When Sr2ZnBi2 [Ibam] is calculated with HSE06 hybrid DFT, the calculated least direct gap is 0.74 eV and the calculated band gap with spin-orbit coupling is 0.00 eV.
When NaSr₄Sb₃O₁₂ [P2₁/c, monoclinic] is calculated with r2SCAN meta-GGA, the electrons per atom (filled shells, Sb 5s) is 0.7, the band centre from the valence band top (filled shells, Sb 5s) is -7.58 eV, the electrons per atom (filled shells, Sb 5p) is 1.1, the band centre from the valence band top (filled shells, Sb 5p) is -4.21 eV, the electrons per atom (filled shells, O 2p) is 5.2 and the band centre from the valence band top (filled shells, O 2p) is -1.72 eV.